First-principles data

[HSE06-D3(BJ)//r2SCAN+rVV10 with a ωB97M-V cluster correction] SiO2(101) (α-cristobalite, 4.9 NH2/nm²), reaction N-H* + InMe3 → N-InMe2* + CH4 (first ligand exchange), 1.63 nm² cell (remark: r2SCAN+rVV10 missed its lab check on barriers; the surface is metastable, as it has a lower form): forward barrier from the adsorbed state = 1.52 eV, relative energy of the TS (separated reactants = 0) = 0.34 eV, reverse barrier height measured from the adsorbed product state = 1.72 eV
[r2SCAN+rVV10] stepped H-covered Si(001)-(2×1) with SB steps of the rebonded type, reaction SiH2(g) + H* → SiH3* (insertion in a surface bond) at a surface Si atom that is rebonded to a step, 4.73 nm² cell (remark: not checked against measurements; no saddle was found): activation energy from the start of the reaction path = 0.00 eV